With r²SCAN, we obtain for PmYNb2O8 in I-4 an electron effective mass in the ab plane of 2.3 m₀ and an electron effective mass along c of 30 m₀. Calculations on C13H15N3O2 in P21/m with r2SCAN+rVV10 yield an electron effective mass m_e* along the b direction of 2.4 m₀ and an effective electron mass in the a direction of 5.7 m₀. Calculations on Tl2BaBe2F8 in R-3m with r2SCAN+rVV10 yield an electron effective mass in the ab plane of 0.67 m₀. Calculations on GaAlSe3 in Cc with r2SCAN+rVV10 yield a m_e* along [101] of 0.20 m₀, a m_e* along [10−1] of 0.40 m₀ and an electron effective mass m_e* along the b direction of 0.53 m₀. With r2SCAN+rVV10, we obtain for NbS2ICl in P-1 an electron effective mass m_e* at 12° to [1−10] of 0.66 m₀, an electron effective mass m_e* at 10° to [110] of 1.9 m₀ and an electron effective mass in a direction tilted 10 degrees from the c axis of 3.4 m₀. With r2SCAN+rVV10, we obtain for KNb2PS10 in Pca21 an electron effective mass m_e* along the b direction of 3.9 m₀, an electron effective mass along c of 4.1 m₀ and an effective electron mass in the a direction of 9.9 m₀. With r2SCAN+rVV10, we obtain for C6H4CoN4O2 in P212121 an effective electron mass in the a direction of 34 m₀. Calculations on Rb2K2ZnBi2 in R-3m with r2SCAN+rVV10 yield an electron effective mass in the ab plane of 0.24 m₀ and an electron effective mass along c of 0.19 m₀. Calculations on Cs2LiAsO4 in Cmc21 with r²SCAN yield an electron effective mass m_e* along the b direction of 0.40 m₀, an electron effective mass along c of 0.47 m₀ and an effective electron mass in the a direction of 0.49 m₀. With r2SCAN+rVV10, we obtain for C12H11Cl2HgNOS in P-1 an electron effective mass m_e* at 21° to [110] of 1.4 m₀, an electron effective mass m_e* at 26° to [1−10] of 2.0 m₀ and an electron effective mass m_e* at 15° to [011] of 4.6 m₀. With r2SCAN+rVV10, we obtain for ZnMnTe2 in R3m an electron effective mass in the ab plane of 0.80 m₀ and an electron effective mass along c of 0.44 m₀. Calculations on Bi2Sn3S8 in C2/m with r2SCAN+rVV10 yield an effective electron mass at 11° to the ab-plane normal of 0.58 m₀, an electron effective mass m_e* along the b direction of 0.73 m₀ and an electron mass 11° off the a-axis of 0.88 m₀.